| formula | method | remark | enthalpy of activation at 298 K (singlet pathway, from separated reactants) [kJ mol⁻¹] |
|---|---|---|---|
| reaction of GeCl4 with HN(CH3)2 to form GeCl3N(CH3)2 and HCl in the gas phase | PBE0-D3(BJ)//ωB97X-D3(BJ) | the same calculation in ωB97M-V missed its lab check on activation energies; the saddle lies below the separated products | 17.4 |